Calculated properties

Compound & Space group & Method & Result \\
\hline
LaPd$_2$SnAs & P4/nmm & r2SCAN & color coordinate L* 76; a* (CIELAB colour) -5; color parameter b* 10; C* (CIELAB color) 11 \\
TaPd$_6$Cu$_3$ & P2$_1$/m & r2SCAN & volume per atom 14.2 Å³/atom \\
Y$_2$PdAu & P4/mmm & r2SCAN & minimum Y–Pd interatomic distance 3.05 Å; minimum Y–Au interatomic distance 3.09 Å \\
Pd4In3Ga & P4/mmm & r2SCAN & Ga 4s PDOS per atom integrated over occupied states 1.0; mean energy of the filled gallium 4s states measured from the Fermi level -7.53 eV; Ga 4p PDOS per atom integrated over occupied states 2.1; mean energy of the filled gallium 4p states measured from the Fermi level -4.10 eV \\
La$_2$ZnSi & Fm-3m & r2SCAN & bare conduction-electron plasma energy E$_p$ 3.82 eV; lowest plasmon frequency 12.65 eV; total solar absorptance of an opaque surface 41 %; T$_{lum}$ (film thickness 10 nm) 20 %; mean imaginary part of the interband dielectric function from 800 to 2500 nm 34 \\
Cs$_3$Be$_2$PaO$_6$ & P-3m1 & r2SCAN & volume per atom 18.6 Å³/atom \\
Ca$_5$ScZn$_6$ & Cmmm & r2SCAN & average Bader volume of Ca 15.2 Å^3; average Bader volume of Sc 13.7 Å^3; average Bader volume of Zn 31.4 Å^3 \\
MnNb3Se6 & P6322 & r2SCAN & mean Bader effective charge Q$_B$ of Mn 1.17 e; mean Bader effective charge Q$_B$ of Nb 1.42 e; mean Bader effective charge Q$_B$ of Se -0.90 e \\